Calculated properties

When Te2O3F2 (P-1, no. 2) (+2% equibiaxial strain in (001), other strain components zero) is calculated with HSE06+D3(BJ), the calculated lowest direct band-gap energy E_dir is 4.910 eV, the energy difference ΔE with respect to the unstrained lattice is 2.591 meV atom⁻¹ and the mean biaxial stress (tension positive) is 1.345 GPa.
When CaLa2ZrO6 (R3, no. 146) (at the lattice parameters of SrLa2ZrO6) is calculated with hybrid DFT (HSE06), the calculated lowest direct band-gap energy E_dir is 6.049 eV.
When BaIn2P2 (R-3m, no. 166) is calculated with r2SCANh, the calculated lowest direct band-gap energy E_dir is 0.763 eV.
We ran DFT (r2SCAN) on La2O2Se (I4/mmm, no. 139) ((001) biaxial strain, ε = +0.5%) and found that its calculated lowest direct band-gap energy E_dir is 3.023 eV.